DFT-PBEsol predicts that gadolinium- and cerium-doped Pca2_1 ZrO2 with the two dopants on 6.25% and 3.12% of the cation sites respectively and 1.56% of the O sites vacant for charge compensation (fully relaxed, single Zr29Gd2CeO63 SQS) (remark: not checked against measurements) has an ε∞ (mean) of 5.51.